When an O atom (in C4H13N2O3Si; bonded to O and Si) of the adsorbed product of the step O-SiH(NMe2)2* + O3 → O-Si(NMe2)2(OOOH)* (earlier: SiH(NMe2)3 binds at O-H and loses NMe2 as HNMe2) on α-cristobalite SiO2(101) with 4.9 single silanols per nm² (coverage 0.61 per nm²) is calculated with r2SCAN on r2SCAN+rVV10 geometries (remark: the product may have lower forms; less sure, as electrons probably drifted into a level that the hole pulls down), the Bader charge on O in the core-hole state, including the charge of the hole is -0.48 e and the adsorbate Bader electron gain in the core-hole state (overstates charge transfer) is 0.11.
We ran r²SCAN on an O atom (bonded to 1 In, 1 Ga and 2 Zn; to 1 In, 1 Ga and 1 Zn without the defect; 3.07 Å from the defect) at interstitial H (charge -1; as a hydroxyl; nearest metals Zn at 2.4 Å, In at 2.6 Å, In at 2.7 Å, In at 3.0 Å and In at 3.3 Å) in a-In–Ga–Zn–O with cation ratio In:Ga:Zn = 4:1:1 (remark: such values missed their lab check; a learned potential made the glass; metals trap two of the electrons, and in HSE06 such forms are almost never as stable as charge +1; includes a lasting rearrangement of the glass) and found that its nuclear quadrupole coupling constant C_Q of ¹⁷O is -2.92 MHz and its electric-field-gradient (EFG) asymmetry η is 0.34.
When Mo incorporated on the In sublattice next to N incorporated on the O sublattice in bixbyite indium(III) oxide (charge +2, C1 symmetry, local vibrational mode: the 2nd highest of 4 found about its light atoms, mostly of atoms other than the defect's N) is calculated with PBEsol at r2SCAN's lattice (remark: its lab check passed, but had no case like this), the harmonic frequency is 652 cm⁻¹.
We ran r²SCAN on cubic ruthenium metal in Fm3̄m (strained along the (111) plane normal, no lateral cell relaxation) (remark: run without spin, though a magnetic state lies lower at the highest stress; past the first instability in r2SCAN) and found that its smallest Christoffel matrix eigenvalue ρv² over all directions at 6% tensile strain is 89.5 GPa, its smallest Christoffel matrix eigenvalue ρv² over all directions at 9% tensile strain is 68.7 GPa and its smallest Christoffel matrix eigenvalue ρv² over all directions at 15% tensile strain is 45.6 GPa.
We ran r2SCAN ΔSCF on r2SCAN+rVV10 geometries on a surface Al atom (bonded to 3 N, and to C of the adsorbate; 1.8 Å below the adsorbate-free surface's top heavy atom; one of 2 alike) beside intact adsorbed SiMe3Cl on AlN(0001) with 3/4 ML of F (1 ML = one per top-layer Al atom) (surface concentration Γ = 1.00 nm⁻²) (remark: its lab check passed, but had no case like this; the slab has an unscreened polarization field; the slab's own field lowers the top's lines by roughly 0.55 eV against the substrate's; at best metastable, as a reacted form is lower; a bond of the surface opens) and found that its ΔEB(Al 2p3/2) relative to the substrate line is 0.69 eV and its Al 2p3/2 BE shift from the substrate line (initial-state part only) is 0.58 eV.
We ran r²SCAN on an In atom (bonded to 5 O at 2.08 to 2.19 Å) in In-Zn-O in the amorphous phase (In:Zn at. ratio 1:1) (quenched, defect-free, sample ID 5) (remark: such values missed their lab check, which had only other elements; a learned potential made the glass) and found that its quadrupole coupling constant C_Q of ¹¹⁵In is 177 MHz and its electric-field-gradient (EFG) asymmetry η is 0.88.
When P at the Σ13 (510)[001] STGB in fcc Cu (area per solute atom of 0.98 nm²) is calculated with r²SCAN (remark: not checked against measurements), the surface segregation energy from a substitutional site in bulk Cu, solute at its most stable site on either fracture surface (negative if bound) is -1.62 eV.
We ran r2SCAN on r2SCAN+rVV10 geometries on a free-standing (001) film of 6 cation layers cut from monoclinic (P21/c) Hf0.5Zr0.5O2 (Hf and Zr in alternate planes, 2×1 cell, bare, doped with 1 Ca for Hf and 1 O vacancy per 53 Å² cell, dopants in the middle layers) (remark: not checked against measurements) and found that its doping energy per Ca atom, rock-salt CaO source and m-HfO₂ sink is 1.114 eV per Ca.
We ran PBE0-D3(BJ)//ωB97X-D3(BJ) on the gas-phase conversion of the N,N'-dimethylacetamidinate complex Ir(Me-amd)(CO)₂ to IrH(Me-amd)(SiHCl₂)(CO)₂ by oxidative addition of SiH₂Cl₂ (Me-amd: N,N'-dimethylacetamidinate) (remark: the same calculation in ωB97M-V missed its lab check on transition metals' reaction enthalpies) and found that its reaction enthalpy ΔHr (298 K) is -84.2 kJ/mol.
When an O atom (bonded to 1 Ga and 2 Zn; 2.84 Å from the defect) at an O vacancy holding one H (charge +1; as H on metal; the missing O was bonded to 1 Ga and 3 Zn; nearest metals Zn at 1.7 Å, Zn at 2.3 Å, Zn at 2.5 Å, Zn at 2.6 Å and Ga at 3.3 Å) in Ga-Zn-O in the amorphous phase (Ga:Zn at. ratio 1:2) is calculated with HSE06 on r2SCAN geometries (remark: such values missed their lab check; a learned potential made the glass; includes a lasting rearrangement of the glass), the nuclear quadrupole coupling constant C_Q of ¹⁷O is 5.78 MHz.
When the reaction Ge-Se + HF → Ge-F + H-Se of one molecule with one Ge-Se bond in amorphous phase of GeSe₂ (at a typical Ge–Se–Ge linkage of 103°, breaking bond 2.41 Å, target Ge bonded to 4 Se, leaving Se to 2 Ge) is calculated with r2SCAN on r2SCAN+rVV10 geometries (remark: barely checked against measurements; a learned potential made the glass; probably about 0.2 eV too low, to judge by coupled cluster on molecules; includes a lasting rearrangement of the glass; a higher saddle may lie on the way), the transition-state energy relative to the gas-phase molecule and pristine glass is 1.12 eV.
We ran r²SCAN on an O atom (bonded to 4 Zn; 3.56 Å from the defect) at interstitial H (charge -1; as a hydroxyl; nearest metals Zn at 2.5 Å, In at 2.5 Å, Zn at 2.6 Å, In at 2.7 Å and Zn at 2.7 Å) in In-Zn-O in the amorphous phase (In:Zn at. ratio 1:3) (remark: such values missed their lab check; a learned potential made the glass; it may ionize in a larger cell; metals trap two of the electrons, and in HSE06 such forms are almost never as stable as charge +1) and found that its nuclear quadrupole coupling constant C_Q of ¹⁷O is -2.63 MHz and its electric-field-gradient (EFG) asymmetry η is 0.47.
We ran r²SCAN on an O atom (bonded to 4 Zn at 1.93 to 2.03 Å) in amorphous In-Zn oxide (In:Zn = 1:2) (defect-free, quenched sample 6) (remark: such values missed their lab check; a learned potential made the glass; the sign means little, as η is near 1) and found that its nuclear quadrupole coupling constant C_Q of ¹⁷O is 1.74 MHz and its electric-field-gradient (EFG) asymmetry η is 0.99.
When an O atom (bonded to 1 In and 3 Zn; 2.94 Å from the defect) at interstitial H (charge -1; as H on metal; nearest metals In at 1.8 Å, Zn at 1.9 Å, Zn at 2.5 Å, Zn at 3.0 Å and Zn at 3.0 Å) in a-In–Ga–Zn–O with cation ratio In:Ga:Zn = 1:3:6 is calculated with LAK on r2SCAN geometries (remark: such values missed their lab check; a learned potential made the glass; usually not the lowest form at this charge), the nuclear quadrupole coupling constant C_Q of ¹⁷O is 1.88 MHz.
When O adatom on Rh(211) already carrying 5.6 C atoms/nm² (supercell area of 1.07 nm²) is calculated with rev-vdW-DF2 (remark: this method missed its lab check on clean surfaces; the surface itself rearranges; the layer has a lower arrangement that the search missed), the formation energy relative to H₂O(g) and H₂(g) is 0.19 eV and the change in adsorption energy relative to the clean surface (positive = weaker binding) is 0.10 eV.
When a C atom (in C4H10AlO; bonded to 3 H and C; one of 2 alike) of the adsorbed product of the step AlMe2(OiPr) → AlMe(OiPr)* + Me* on W(110) (clean surface) (surface concentration Γ = 0.88 nm⁻²) is calculated with PBEsol ΔSCF on r2SCAN+rVV10 geometries (remark: its lab check passed, but had no case like this; the product may have lower forms), the BE(C 1s) relative to the Fermi edge with single-line experimental calibration is 284.93 eV.